DFT results

At the SG4 level, C6H14N4O6 (P21/c) ((100) plane strained biaxially by +1.5%) (remark: doubtful) shows an electron band mass of 8.08 m_e. According to r2SCAN meta-GGA, Mg4ZnS5 (R3m) (+0.75% uniaxial strain along [11-20]) has an electron band mass of 0.27 m_e. According to r²SCAN+D4, GaSCl (Amm2) has an electron band mass of 0.32 m_e. At the r2SCAN meta-GGA level, BaCdAsF (P4/nmm) (+1.5% uniaxial strain along [001]) shows an electron band mass of 0.26 m_e. According to HSE06 hybrid DFT, ZnCs2Si (Cmcm) (remark: doubtful) has an electron band mass of 0.44 m_e. According to r2SCAN meta-GGA, HfLu2SrO6 (R-3) (+2% (0001) biaxial strain, out-of-plane dimension fixed) has an electron band mass of 0.45 m_e. According to HSE06 hybrid DFT, Rb2TeCl4Br2 (I4/mmm) (+0.8% uniaxial strain along [110]) has an electron band mass of 0.56 m_e. At the DFT (PBEsol) level, FePb2SbO6 (Fm-3m) (remark: not the ground state; doubtful) shows an electron band mass of 0.51 m_e. According to r²SCAN+rVV10, alpha-SnSe (Pnma) (strained +1.12% in shear between [010] and [001]) has an electron band mass of 0.22 m_e. At the rev-vdW-DF2 level, SnHf2S5Se (P3m1) (+3% (0001) biaxial strain, out-of-plane dimension fixed) shows an electron band mass of 0.61 m_e. According to r2SCAN meta-GGA, Mg3Cd3S2Se4 (P3m1) (uniaxial strain ∥ [11-20]: -2%) has an electron band mass of 0.19 m_e. According to DFT (PBEsol), GeSi2O6 (C222) ((001) plane strained biaxially by -1.6%) has an electron band mass of 0.54 m_e. At the GLLB-SC level, BiScO4 (Cmmm) (at a pressure of 6 GPa) shows an electron band mass of 0.34 m_e. At the r²SCAN+D3(BJ) level, C4H12Br6O4Ta2 (P-1) (-4.5% biaxial strain in the (001) plane) (remark: doubtful) shows an electron band mass of 4.72 m_e. At the DFT-LDA level, ordered Mg0.25Cd0.75S0.25Te0.75 (R3m) shows an electron band mass of 0.10 m_e. At the r2SCAN meta-GGA level, AcLi3As2 (P-3m1) shows an electron band mass of 0.33 m_e.